Crystal & Space group & Case & Functional & Remark & Result \\
\hline
beta-Si3N4 & P63/m & B on Si's site next to a vacancy of N, in its lowest form at each charge & HSE06 hybrid DFT & not checked against measurements & ΔV_rel (q = +2, E_F = E_V) -0.1 Å³; relaxation volume (charge state +2, electron reservoir at the CBM) 4.4 Å³; change in formation energy per unit tensile biaxial strain in the (001) plane for charge state +2 with the Fermi level at the valence band maximum -194 meV/%; dE_f/dε for uniaxial stress ∥ [100] (ε > 0 in tension, q = +2, E_F = E_VBM, min. over orientations) -93 meV/%; upper limit over orientations of the formation energy vs. tensile strain slope, uniaxial stress along [100], charge +2, Fermi energy at the valence band edge -6 meV/% \\
amorphous InGaZnO4 of low density (5.24 g/cm³) & - & In atom (bonded to 5 O; 3.16 Å from the defect) at an O vacancy holding one H (charge +1; as H on metal; the missing O was bonded to 1 In, 1 Ga and 1 Zn; nearest metals Zn at 1.9 Å, In at 2.2 Å, Zn at 2.7 Å, Ga at 2.9 Å and In at 3.2 Å) & HSE06 on r2SCAN geometries & such values missed their lab check, which had only other elements; a learned potential made the glass & ¹¹⁵In nuclear quadrupole coupling constant (C_Q) 170 MHz \\
SiI3N(C(CH3)(NCH3))(CH3) adsorbed on Ru/Si-terminated CsCl-type RuSi(110) & - & - & detailed balance with unit sticking on r2SCAN+rVV10//rev-vdW-DF2 & the same calculation in rev-vdW-DF2 missed its lab check on binding energies; a lower, chelated state may have been missed & log10 of the desorption rate constant in s⁻¹ at 200 °C 7.0; log10 of the desorption rate constant in s⁻¹ at 300 °C 9.3; log10 of the desorption rate constant in s⁻¹ at 400 °C 10.9 \\
dissociation of adsorbed Zn(C2H5)Cl into adsorbed Zn(C2H5) and Cl on Ir(111) & - & - & harmonic transition-state theory on RPBE//rev-vdW-DF2 & a bond is so stretched that an adsorbate may be little more than its pieces & log10 k_f(200 °C) in s⁻¹ 12.3; log10 k_f(300 °C) in s⁻¹ 12.3; log10 k_f(400 °C) in s⁻¹ 12.4 \\
bare Si(001)-2×1 & - & band of the bend of GeH bonded to three Si (2 modes per cell) at the reacting site after the step PH3(g) → PH2* + H* (at the two atoms of one dimer (bare Si and bare Ge)), 2.4 nm² surface cell & r2SCAN+rVV10 & the product may have lower forms & harmonic vibrational frequency of the band's lowest mode 563 cm^-1; harmonic wavenumber of the highest mode in the band 573 cm^-1 \\
tetragonal (P42/nmc) Hf0.75Zr0.25O2 with La on 6.25% of the cation sites and compensating vacancies on 1.56% of the O sites & - & stress-free, one quasi-random Hf23Zr7La2O63 cell & r2SCAN meta-GGA & not checked against measurements; the tetragonal cell is distorted, and is tetragonal only on average & min(a_pc, b_pc, c_pc) 5.124 Å; length of the middle pseudocubic axis 5.130 Å; longest pseudocubic lattice parameter 5.201 Å \\
amorphous Ta2O5 with 4.7 OH per nm² & - & reaction [C5H7O2]* + MoCl5 → Cl* + [C5H7O2]MoCl4* at a full inhibitor layer of acetylacetone (enol) (bound by Hacac + OH* → C5H7O2* + H2O; 3.1 per nm²), less one molecule per cell,, 1.27 nm² cell, gas at 10 Pa & transition-state theory on HSE06-D3(BJ)//r2SCAN+rVV10 & not checked against measurements; one patch of a glass that a learned potential made; the slab has a lower form; with estimated vibrations & common logarithm of the forward reaction rate coefficient (per second, from the adsorbed state) at 400 °C 2.0 \\
gas-phase dissociation Al(NEtMe)2 → Al(NEtMe) + NEtMe & - & - & ωB97M-V//ωB97X-D3(BJ) & not checked against measurements & bond dissociation energy D_0 1.79 eV \\
CoSi2 & Fm-3m & Mg on Si's site & LAK + defect scattering theory & not checked against measurements & residual resistivity per atomic percent in the dilute limit 8.00 μΩ cm per at.% \\
TiAs & P6_3/mmc, No. 194 & r²SCAN geometry & DFT (PBEsol) & - & average Fermi velocity 3.17 ×10⁵ m/s \\
dehydrated amorphous SiO2 surface exposing strained silicon atoms and bearing 1.4 free OH groups per square nanometer & - & surface O atom (bonded to 2 Si, and to Hf of the adsorbate; 0.5 Å below the adsorbate-free surface's top heavy atom) beside intact adsorbed Hf(NEtMe)4, coverage = 0.69/nm2 & HSE06 ΔSCF on r2SCAN+rVV10 geometries & its lab check passed, but had no case like this; one small patch, and a learned potential made the glass; the surface is metastable, as it has a lower form; at best metastable, as a reacted form is lower & O 1s core-electron binding energy (CEBE) from the adsorbate-free substrate's vacuum level on a scale anchored to one measured line 537.33 eV; O 1s core-level shift with respect to the substrate line -0.83 eV \\
Li2AgIn & F-43m, No. 216 & r²SCAN geometry & r2SCAN + SOC + Boltzmann transport with a constant mean free path & the same calculation in r2SCAN missed its lab check & ordinary low-field Hall coefficient R_H at 295 K (negative for electrons) 0.673 ×10⁻¹⁰ m³/C \\
Sc-substituted AlN in the zinc blende structure, with a Sc cation site fraction of 12.5% & - & relaxed lattice parameters and positions (zero stress), one Al42Sc6N48 SQS, no configurational averaging & DFT (PBEsol) & - & a lattice parameter 4.436 Å \\
dissociative electron attachment to gas-phase Ti(NH2)2 producing Ti(NH2)⁻ and NH2 & - & - & r2SCAN-D4//ωB97X-D3(BJ) & not checked against measurements & thermochemical onset at 0 K 3.49 eV \\
solid Cu(C7H11N2)(C6H12) (C7H11N2 has SMILES CC([NH-])=CC1=NCCC1, C6H12 has SMILES C=CC(C)(C)C) & - & molecular lattice, space group P212121, primitive-cell Z = 4 & rev-vdW-DF2 & - & Cu-N bond length (avg.) 1.909 Å; Cu-C bond length (avg.) 1.993 Å; nearest C–H distance between neighboring molecules 2.73 Å; shortest intermolecular hydrogen–hydrogen contact distance 2.24 Å; nearest N–H distance between neighboring molecules 2.75 Å; nearest Cu–C distance between neighboring molecules 3.67 Å \\
Cl on O's site in amorphous In-Ga oxide (In:Ga = 1:5) & - & at an O site originally bonded to Ga at 1.91 Å, Ga at 2.06 Å, Ga at 2.07 Å, In at 2.33 Å, Fermi level at the conduction band minimum, against ½Cl2 and ½O2 & DD-PBE0 & a learned potential made the glass; not checked against measurements; one site in one model; includes a lasting rearrangement of the glass & defect formation energy E^f[X^q] for q = +1 2.54 eV; defect formation energy E^f[X^q] for q = -1 3.09 eV \\